Calculated properties

| Formula | Space group | Theory | Mean longitudinal polar phonon [meV] |
|---|---|---|---|
| triclinic Fe(C4H4N8)(SCN)2·2H2O | P-1, #2 | r²SCAN+rVV10 and r²SCAN | 46 |
| KLaTe2 | R-3m | r²SCAN+rVV10 and r²SCAN | 20 |
| SrBi2Te4 | R-3m | r²SCAN+rVV10 and r²SCAN | 15 |
| triclinic SeS | P1, #1 | r²SCAN+rVV10 and r²SCAN | 20 |
| PtTe2F | C2/m | r²SCAN+rVV10 and r²SCAN | 25 |
| thiospinel ZnCo2S4 | - | DFT-r2SCAN | 26 |
| monoclinic ordered CuInTe1.5S0.5 | C2, #5 | r²SCAN+rVV10 and r²SCAN | 23 |
| chalcopyrite MgSiAs2 | - | DFT-r2SCAN | 44 |
| orthorhombic SrBiCuS3 | Cmcm, #63 | DFT-r2SCAN | 27 |
| double perovskite Ba2MgMoO6 | - | DFT-r2SCAN | 69 |
| alpha-AgVO3 | - | DFT-r2SCAN | 45 |
| orthorhombic Ca2MgAsP | Cmc21, #36 | DFT-r2SCAN | 34 |